Calculated properties

revPBE gives orthorhombic AlN3Sc2 [Cmc2_1] a volume of 13 Å³/atom.

MACE-MPA-0 (machine-learned potential) gives hexagonal PaPt3 [P6_3/mmc] a volume of 18 Å³/atom.